DFT results

formula	space group	system	theory	remark	substitutional energy [eV]
L12 Au3Cu	-	Ga incorporated on the Cu sublattice (Ga_Cu), 1/8 substitution	SCAN+rVV10	doubtful: it includes the strain energy of another functional's geometry	-0.1
HfPdCuGa	F-43m	Mo incorporated on the Hf sublattice (Mo_Hf), 1/8 substitution	rev-vdW-DF2	doubtful: it includes the strain energy of another functional's geometry	2.4
LaIn2BiSe4	P2/m	S incorporated on the Se sublattice (S_Se) (next to 2 Bi, 3 In and 1 La), 1/16 substitution	optB88-vdW	doubtful: it includes the strain energy of another functional's geometry	-0.1
FeCo2NiB4	Pm	Ru incorporated on the Fe sublattice (Ru_Fe), 1/4 substitution	BEEF-vdW	doubtful: it includes the strain energy of another functional's geometry	0.4
Ca3Cu2	P4/mbm	Sc incorporated on the Ca sublattice (Sc_Ca) (6-fold site), 1/18 substitution	r2SCAN meta-GGA	-	0.2
SrAu2In	R-3m	Cd substituting for In, 1 in 8	r2SCAN meta-GGA	-	0.2
Nb2PdSi2	P4/mbm	Ti incorporated on the Nb sublattice (Ti_Nb), 1/12 substitution	MACE-MPA-0 (machine-learned potential)	-	-0.4
MnHgTe2	R-3m	In incorporated on the Hg sublattice (In_Hg), 1/7 substitution	DFT (PBEsol)	-	-0.1
Ba2PtPd3Ga4	C222	Si incorporated on the Ga sublattice (Si_Ga) (site 2 of 3), 1/12 substitution	r2SCAN meta-GGA	-	0.2
Mg4Rh2AuCu	R-3m	Cd incorporated on the Mg sublattice (Cd_Mg) (14-fold site), 1/16 substitution	PET-OMAD-S (machine-learned potential)	-	0.5
MgRu2Ge2	I4/mmm	Li incorporated on the Mg sublattice (Li_Mg), 1/5 substitution	r2SCAN meta-GGA	-	0.3
LaAuIn5	P4/mmm	Pb substituting for In (12-fold site), 1 in 20	DFT (PBEsol)	doubtful	0.1